DFT results

| compound | space group | system | theory | remark | result |
|---|---|---|---|---|---|
| O$_{2}$ adsorbed on a bare GaP(110) slab | - | molecular adsorption, coverage 0.80 nm⁻² | r2SCAN+rVV10 | this method missed its lab check; at best metastable, as a reacted form is lower in r2SCAN+rVV10 | energy of adsorption, negative when adsorption is favorable -0.80 eV |
| cubic CoSi | P2$_{1}$3 | N trapped at a vacancy of Si, N coordinated by 3 Co, vacancy formation energy included, N from NH$_{3}$ releasing H$_{2}$, removed Si referenced to elemental Si | RPBE on rescaled r2SCAN geometries | not checked against measurements | E$_{sol}$ (no ZPE) 4.79 eV; solution energy including r2SCAN zero-point energy 4.38 eV |
| gas-phase reaction HfCpCl3 + SiH3NHSiH3 → Hf(N(SiH3)2)Cl3 + CpH | - | second reactant: a molecular model of an imide bridge; surface modeled: silicon nitride | ωB97X-D3(BJ) | - | Δ$_{r}$S(298 K, 1 bar) -5.5 J/(mol K) |
| cubic ZrN | Fm-3m | under uniaxial tension along [110], all other stress components relaxed | r²SCAN | past the first instability in r2SCAN | transverse strain ε_[001] under an applied tensile strain of 22.5% -4.0 %; transverse strain ε_[001] under an applied tensile strain of 25% -4.4 %; transverse strain ε_[001] under an applied tensile strain of 27.5% -4.8 %; transverse strain ε_[001] under an applied tensile strain of 30% -5.2 %; transverse strain ε_[001] under an applied tensile strain of 32.5% -5.5 %; transverse strain ε_[001] under an applied tensile strain of 35% -5.9 % |
| P-4m2 GaAlAs$_{2}$ doped with 1.4×10²¹ cm⁻³ Si (12.5% of the Al sites) | - | ordered alloy, neutral dopants in a periodic supercell, undoped r2SCAN lattice parameters, without SOC | LAK on r2SCAN geometries | the same calculation in HSE06 missed its lab check; the sampled k-points may miss some valleys | upward shift of the absorption onset energy (pristine host, same electron density, uniform neutralising background) 0.366 eV; optical effective mass of the undoped host with the same number of electrons added in a jellium background 0.386 m₀; intraband plasma frequency of the pure host at equal electron doping with a homogeneous neutralizing background 2.21 eV |
| cleavage of the Si–O bond in the cluster model Si(NH$_{2}$)$_{3}$–OSiH$_{3}$ of silicon oxynitride by HF with HCl in water | - | associative route in 1 M pre-associated etchant with 3 extra explicit solvent waters | ωB97M-V/C-PCM//B3LYP-D4 | this method missed its lab check; the change with temperature is unreliable; probably overstates the barrier, as another protonated group would leave first | per-bond log10 TST rate (rate in s⁻¹) for 1 M preassociated etchant at T = 80 °C -1.4 |
| otherwise clean Si0.5Ge0.5(001)-2×1, strained to the lattice of Si (−2.0%) | - | reaction SiHCl* → SiH* + Cl* (decomposition of an adsorbed fragment; the group's Cl moves to a surface Si atom that is two bonds from its site) bridging the two atoms of one dimer (Si and Si), 2.36 nm² cell | r2SCAN+rVV10 | one random arrangement of the alloy | zero-point energy correction to the activation energy -0.03 eV; zero-point vibrational contribution to the energy of reaction -0.01 eV |
| h-BN | - | B-site Al, total spin moment of 1 μB in the -1 charge state and 0 μB in the -2 charge state | HSE | one charge is never the lowest (negative U); such energies were too low in their lab check | vertical electron photoionization energy of the defect in charge state -2 1.49 eV; photon energy of vertical emission on hole capture at charge -2, if radiative 4.06 eV |
| single Nb adatom on the Ni(111) surface | - | - | RPBE | the same calculation in r2SCAN+rVV10 missed its lab check on metal adatoms | adatom adsorption energy, E$_{ads}$ = E(slab+atom) − E(slab) − E(atom) -5.069 eV |
| (101) surface of α-cristobalite SiO$_{2}$ with 4.9 Q³ silanols per nm² | - | reaction O-AlMeCl* + NH2 → O-AlCl(CH2)* + NH3 (hydrogen abstraction by a radical; following O-H* + AlMe2Cl → O-AlMeCl* + CH4; the grafted Al is bonded to one O and one OH of the surface), computational cell spanning 1.63 nm^2 | RPBE//r2SCAN+rVV10 | not checked against measurements | ΔE from infinitely separated reactants to infinitely separated products -0.35 eV; energy change on going from infinitely separated reactants to surface-bound products, before any desorb -0.34 eV; ΔE$_{des}$ (gaseous product) -0.01 eV |
| a-Ga-Zn-O (cation ratio Ga:Zn = 5:1) | - | Ga atom (bonded to 4 O at 1.83 to 1.89 Å) (the higher in coupling of 2 such), sample 3, generated by quenching, no defect introduced | r²SCAN | such values missed their lab check; a learned potential made the glass | NQCC C_Q for Ga-71 23.0 MHz; quadrupolar asymmetry parameter η$_{Q}$ 0.21 |
| FE Hf$_{0.5}$Zr$_{0.5}$O$_{2}$(111) (Pca2_1) between (111)-oriented rhodium plates with no voltage across them | - | 6 cation planes thick, ordered alloy, fcc Rh strained to fit the film, abrupt single-domain model, polarization counted from cubic fluorite, with 1/2 O removed and 1/2 F added for each outermost cation at its top interface, polarized toward the top interface, at the interface that the polarization points toward | r2SCAN+rVV10 | not checked against measurements | 2D density of O(film)···Rh(electrode) close contacts 4.4 per nm²; shortest O(film)–Rh(electrode) distance 2.00 Å; mean contact distance between the film's oxygen and the electrode's rhodium atoms 2.04 Å; 2D density of Hf(film)···Rh(electrode) close contacts 15.5 per nm²; shortest Hf(film)–Rh(electrode) distance 2.77 Å; mean contact distance between the film's hafnium and the electrode's rhodium atoms 3.21 Å |